formula	case	functional	remark	result
a-InGaZnO₄ at a low density of 4.75 g/cm³	O atom (bonded to 2 In and 1 Ga; 2.99 Å from the defect) at an O vacancy (charge +2; the missing O was bonded to 1 In, 1 Ga and 1 Zn; nearest metals In at 2.4 Å, Zn at 2.5 Å, Ga at 3.0 Å, Ga at 3.4 Å and Zn at 3.8 Å)	HSE06 on r²SCAN geometries	such values missed their lab check; a learned potential made the glass; includes a lasting rearrangement of the glass	C_Q (e²qQ/h) of ¹⁷O 5.17 MHz
amorphous In-Ga-Zn oxide (In:Ga:Zn = 4:2:3)	O atom (bonded to 2 In and 1 Zn; 3.72 Å from the defect) at an O vacancy holding two H (charge 0; as two H on metals; the missing O was bonded to 3 In; nearest metals In at 1.9 Å, In at 2.2 Å, In at 2.3 Å, Zn at 2.9 Å and Zn at 3.2 Å)	DFT (r2SCAN)	such values missed their lab check; a learned potential made the glass	C_Q (e²qQ/h) of ¹⁷O 4.80 MHz; η_Q 0.59
amorphous 5:1:3 indium-gallium-zinc oxide	O atom (neighbours Ga at 1.95 Å (which has 4 O), In at 2.10 Å (6 O), In at 2.12 Å (6 O); 3.27 Å from the defect) at an O vacancy (charge 0; the missing O was bonded to 1 Ga and 2 Zn; nearest metals Ga at 1.6 Å, Zn at 1.7 Å, Zn at 1.7 Å, Zn at 3.0 Å and Zn at 3.2 Å)	HSE06 on r²SCAN geometries	such values missed their lab check; a learned potential made the glass; the sign means little, as η is near 1	C_Q (e²qQ/h) of ¹⁷O -4.52 MHz; η_Q 0.91
indium zinc oxide (amorphous, 2 In per 1 Zn)	O atom (bonded to 4 In at 2.16 to 2.41 Å), quenched, defect-free, sample ID 2	DFT (r2SCAN)	such values missed their lab check; a learned potential made the glass; the sign means little, as η is near 1	C_Q (e²qQ/h) of ¹⁷O 2.20 MHz; η_Q 0.91
amorphous In-Ga-Zn oxide (In:Ga:Zn = 3:1:1)	O atom (bonded to 4 In at 2.15 to 2.23 Å), defect-free, quenched sample 4	DFT (r2SCAN)	such values missed their lab check; a learned potential made the glass	C_Q (e²qQ/h) of ¹⁷O 1.98 MHz; η_Q 0.44
amorphous In-Ga-Zn oxide (In:Ga:Zn = 1:1:2)	O atom (bonded to 1 In, 1 Ga and 1 Zn; 3.56 Å from the defect) at an O vacancy holding one H (charge -1; as H on metal; the missing O was bonded to 2 Ga and 1 Zn; nearest metals In at 1.8 Å, Zn at 2.1 Å, Ga at 2.7 Å, In at 3.0 Å and Ga at 3.1 Å)	HSE06 on r²SCAN geometries	such values missed their lab check; a learned potential made the glass; it may ionize in a larger cell; metals trap two of the electrons, and in HSE06 such forms are almost never as stable as charge +1	C_Q (e²qQ/h) of ¹⁷O 4.93 MHz
amorphous 3:1:2 indium-gallium-zinc oxide	O atom (bonded to 2 In, 1 Ga and 1 Zn; to 2 In and 1 Ga without the defect; 3.23 Å from the defect) at interstitial H (charge -1; as a hydroxyl; nearest metals Ga at 2.4 Å, In at 2.6 Å, Zn at 2.7 Å, In at 2.7 Å and In at 2.9 Å)	DFT (r2SCAN)	such values missed their lab check; a learned potential made the glass; metals trap two of the electrons, and in HSE06 such forms are almost never as stable as charge +1; includes a lasting rearrangement of the glass	C_Q (e²qQ/h) of ¹⁷O 3.63 MHz; η_Q 0.55
indium zinc oxide (amorphous, 1 In per 5 Zn)	O atom (bonded to 5 Zn at 2.01 to 2.13 Å), quenched, defect-free, sample ID 1	r²SCAN with semicore states	such values missed their lab check; a learned potential made the glass	C_Q (e²qQ/h) of ¹⁷O -1.83 MHz
indium gallium oxide (amorphous, 1 In per 5 Ga)	O atom (bonded to 3 Ga; 3.88 Å from the defect) at interstitial H (charge -1; as H on metal; nearest metals Ga at 1.6 Å, Ga at 2.0 Å, Ga at 2.4 Å, In at 3.1 Å and Ga at 3.2 Å)	DFT (r2SCAN)	such values missed their lab check; a learned potential made the glass; usually not the lowest form at this charge	C_Q (e²qQ/h) of ¹⁷O 3.65 MHz; η_Q 0.75
amorphous 2:3:1 indium-gallium-zinc oxide	O atom (bonded to 2 In and 2 Ga; 3.99 Å from the defect) at an O vacancy (charge 0; the missing O was bonded to 2 In and 1 Ga; nearest metals In at 2.2 Å, In at 2.3 Å, Ga at 2.9 Å, In at 3.0 Å and Zn at 3.4 Å)	DFT (r2SCAN)	such values missed their lab check; a learned potential made the glass; it may ionize in a larger cell	C_Q (e²qQ/h) of ¹⁷O 2.53 MHz; η_Q 0.75
amorphous 10:1:1 indium-gallium-zinc oxide	O atom (bonded to 3 In; 2.09 Å from the defect) at interstitial H (charge -1; as a hydroxyl; nearest metals Zn at 2.5 Å, In at 2.6 Å, In at 2.6 Å, In at 3.0 Å and In at 3.3 Å)	LAK on r²SCAN geometries	such values missed their lab check; a learned potential made the glass; it may ionize in a larger cell; metals trap two of the electrons, and in HSE06 such forms are almost never as stable as charge +1	C_Q (e²qQ/h) of ¹⁷O 3.24 MHz
amorphous Ga2O3	O atom (bonded to 3 Ga; 2.62 Å from the defect) at interstitial H (charge -1; as H on metal; nearest metals Ga at 1.6 Å, Ga at 2.4 Å, Ga at 2.6 Å, Ga at 2.9 Å and Ga at 2.9 Å)	HSE06 on r²SCAN geometries	such values missed their lab check; a learned potential made the glass; the structure isn't a minimum in HSE06; usually not the lowest form at this charge	C_Q (e²qQ/h) of ¹⁷O 5.48 MHz
amorphous In-Ga-Zn oxide (In:Ga:Zn = 1:3:6)	O atom (bonded to 1 In and 3 Zn; 3.40 Å from the defect) at an O vacancy holding one H (charge +1; as H on metal; the missing O was bonded to 1 In, 1 Ga and 2 Zn; nearest metals Ga at 1.9 Å, Zn at 2.0 Å, Zn at 2.4 Å, In at 2.8 Å and Zn at 3.6 Å)	HSE06 on r²SCAN geometries	such values missed their lab check; a learned potential made the glass	C_Q (e²qQ/h) of ¹⁷O 3.88 MHz
amorphous 2:1:1 indium-gallium-zinc oxide	O atom (bonded to 1 In, 1 Ga and 1 Zn; 3.05 Å from the defect) at interstitial H (charge -1; as H on metal; nearest metals Zn at 1.5 Å, Ga at 2.1 Å, In at 2.6 Å, In at 3.2 Å and Ga at 3.5 Å)	DFT (r2SCAN)	such values missed their lab check; a learned potential made the glass; usually not the lowest form at this charge	C_Q (e²qQ/h) of ¹⁷O 3.91 MHz; η_Q 0.77
amorphous In-Ga-Zn oxide (In:Ga:Zn = 1:4:1)	O atom (bonded to 3 Ga; 2.84 Å from the defect) at an O vacancy holding one H (charge +1; as H on metal; the missing O was bonded to 3 Ga; nearest metals Ga at 1.8 Å, Ga at 2.0 Å, Ga at 2.1 Å, Ga at 2.8 Å and Ga at 3.4 Å)	HSE06 on r²SCAN geometries	such values missed their lab check; a learned potential made the glass	C_Q (e²qQ/h) of ¹⁷O 5.90 MHz
amorphous In-Zn oxide (In:Zn = 1:3)	O atom (bonded to 4 Zn; 3.04 Å from the defect) at an O vacancy (charge +2; the missing O was bonded to 2 In and 1 Zn; nearest metals In at 2.3 Å, Zn at 2.3 Å, In at 2.7 Å, Zn at 2.8 Å and Zn at 2.9 Å)	DFT (r2SCAN)	such values missed their lab check; a learned potential made the glass; the sign means little, as η is near 1	C_Q (e²qQ/h) of ¹⁷O 3.11 MHz; η_Q 0.94
amorphous 1:1:4 indium-gallium-zinc oxide	O atom (neighbours Ga at 1.83 Å (which has 3 O), Zn at 1.90 Å (4 O), Zn at 2.02 Å (5 O); 2.44 Å from the defect) at an O vacancy holding one H (charge -1; as H on metal; the missing O was bonded to 2 Ga and 1 Zn; nearest metals Ga at 1.8 Å, Zn at 1.9 Å, Ga at 2.7 Å, Ga at 3.1 Å and Ga at 3.4 Å)	HSE06 on r²SCAN geometries	such values missed their lab check; a learned potential made the glass; it may ionize in a larger cell; metals trap two of the electrons, and in HSE06 such forms are almost never as stable as charge +1; the sign means little, as η is near 1	C_Q (e²qQ/h) of ¹⁷O 2.86 MHz; η_Q 0.94